{"compound": "vacancy-compensated Y-doped HfO2 (monoclinic, P21/c) with 6.25% Y on cation sites and 1.56% vacancies on O sites", "system": "+2% biaxial strain relative to the polar phase's (001) plane, lowest-energy orientation for this phase, one Hf30Y2O63 SQS cell", "method": "HSE06 on r2SCAN+rVV10 geometries", "remark": "not checked against measurements", "highest filled level relative to the polar Pca21 film's (aligned at the anions) [eV]": 0.11, "lowest empty level relative to the polar Pca21 film's (aligned at the anions) [eV]": 0.23}
{"compound": "polar Pca2₁ phase of Hf0.5Zr0.5O2 with 6.25 cat.% Lu and compensating vacancies on 1.56% of O sites", "system": "-2% biaxial strain relative to the polar phase's (111) plane, lowest-energy orientation for this phase, one Hf15Zr15Lu2O63 SQS cell", "method": "HSE06 on r2SCAN+rVV10 geometries", "remark": "not checked against measurements", "highest filled level relative to the polar Pca21 film's (aligned at the anions) [eV]": 0.00, "lowest empty level relative to the polar Pca21 film's (aligned at the anions) [eV]": 0.00}
{"compound": "monoclinic Hf0.5Zr0.5O2 (P21/c) alloyed with Al and Ta at 6.25% and 6.25% of the metal sites, respectively", "system": "-2% biaxial strain relative to the polar phase's (001) plane, lowest-energy orientation for this phase, one Hf14Zr14Al2Ta2O64 SQS cell", "method": "HSE06 on r2SCAN+rVV10 geometries", "remark": "not checked against measurements", "highest filled level relative to the polar Pca21 film's (aligned at the anions) [eV]": -0.06, "lowest empty level relative to the polar Pca21 film's (aligned at the anions) [eV]": -0.20}
{"compound": "antipolar orthorhombic (Pbca) Hf0.5Zr0.5O2 with uncompensated vacancies on 1.56% of the O sites", "system": "clamped to the polar phase's (001) plane at +2% biaxial strain, in its own lowest orientation, one quasi-random Hf16Zr16O63 cell", "method": "HSE06 on r2SCAN+rVV10 geometries", "remark": "not checked against measurements", "highest filled level relative to the polar Pca21 film's (aligned at the anions) [eV]": -0.07, "lowest empty level relative to the polar Pca21 film's (aligned at the anions) [eV]": -0.07}
{"compound": "cerium-doped HfO2, monoclinic P21/c polymorph, 12.5% cation-site doping", "system": "-2% biaxial strain relative to the polar phase's (001) plane, lowest-energy orientation for this phase, one Hf28Ce4O64 SQS cell", "method": "HSE06 on r2SCAN+rVV10 geometries", "remark": "not checked against measurements; the monoclinic phase is strongly distorted", "highest filled level relative to the polar Pca21 film's (aligned at the anions) [eV]": -0.18, "lowest empty level relative to the polar Pca21 film's (aligned at the anions) [eV]": -0.02}
{"compound": "polar Pca2₁ phase of Hf0.5Zr0.5O2 with 6.25 cat.% Ca and compensating vacancies on 3.12% of O sites", "system": "0% biaxial strain relative to the polar phase's (111) plane, lowest-energy orientation for this phase, one Hf15Zr15Ca2O62 SQS cell", "method": "HSE06 on r2SCAN+rVV10 geometries", "remark": "not checked against measurements", "highest filled level relative to the polar Pca21 film's (aligned at the anions) [eV]": 0.00, "lowest empty level relative to the polar Pca21 film's (aligned at the anions) [eV]": 0.00}
{"compound": "tetragonal HfO2 (P42/nmc) whose O sites are 3.12% vacant, uncompensated", "system": "in its most stable orientation for a coherent match to the (111) plane of the polar polymorph under 0% biaxial strain, Hf32O62 supercell", "method": "HSE06 on r2SCAN+rVV10 geometries", "remark": "not checked against measurements", "highest filled level relative to the polar Pca21 film's (aligned at the anions) [eV]": 0.33, "lowest empty level relative to the polar Pca21 film's (aligned at the anions) [eV]": 0.14}